Computed values

ScBiSe (#129), (110) facet, 10.8 Å thick by TM → density of states within about 0.2 eV of the Fermi energy 0.501 states/eV per atom
CdBe2SeS2 (#9) by DFT (PBEsol) (remark: doubtful) → harmonic mean of the directional hole effective masses 0.886 m₀
SrRh2Sn2 (#67), indium dopant on a tin site (InSn) (5-fold site), 1 out of 12 by N12 → density of states within about 0.4 eV of the Fermi energy 0.563 states/eV per atom
orthorhombic LaInO3, calcium dopant on a lanthanum site (CaLa), 1 out of 8 by HSE06 hybrid DFT (remark: doubtful) → total magnetization of the cell 0.491 μB, highest spin moment of any atom 0.034 μB
CoSn2 (I4/mcm), (100) surface, 12.6 Å film by DFT-LDA → E_surf 1.0 J/m2
Hf3Ti2Se10, Ta substituting for Hf (site 2 of 2) in a sheet, 1 in 6 by r2SCAN meta-GGA → workfunction 5.2 eV
Ni4AgAuSn8 (#12) by r2SCAN meta-GGA → formation energy from the elements -0.1 eV atom⁻¹
Ag2SnTe3 (#36), (100) facet, 20.2 Å thick by PET-OMat-S (machine-learned potential) → E_surf 0.1 J/m2
Y2VO5 (#15) by r2SCAN meta-GGA → a-axis length 15.05 Å, lattice constant b 6.832 Å, c-axis length 10.26 Å, conventional-cell β 121.7 °
Ba2Ca2Sn2AsP3 (#8) by DFT (PBEsol) (remark: doubtful) → me* 0.29 m₀
Cd3HgS3Se (#8) by Stillinger-Weber (force field) → arithmetic mean of the Voigt and Reuss shear moduli 34.29 GPa, Young's modulus (Voigt–Reuss–Hill average) 86.48 GPa, VRH Poisson's ratio 0.261, polycrystalline longitudinal sound velocity 4.282 km/s, transverse sound velocity vt of the polycrystalline aggregate 2.436 km/s, θD from the mean sound velocity 273.5 K
MgY4Te5 (#87), neutral boron interstitial defect (B(i)), 30-atom supercell by v2-sregTM → density of states within about 0.4 eV of the Fermi energy 0.439 states/eV per atom
HfZr2Ag, slab model of the (110) surface, approximately 9 Å thick by HSE06 hybrid DFT → density of states within about 0.2 eV of the Fermi energy 0.849 states/eV per atom
SbAlTe3 (P-1), Bi substituting for Sb, 1 in 6 by r2SCAN meta-GGA → a-axis length 4.101 Å, lattice constant b 8.233 Å, c-axis length 10.99 Å, doped-site bond distance d_avg, averaged over the 6 nearest neighbours 3.187 Å, change in average atomic volume 0.438 %
Co2B2O5 (P-1), Cr substituting for Co (site 2 of 2), 1 in 8 by DFT (PBEsol) (remark: doubtful) → computed largest Eg near the Fermi energy 0.396 eV
CaTl2I4 (#12) by DFT (PBEsol) → separation of the closest pair of atoms 3.088 Å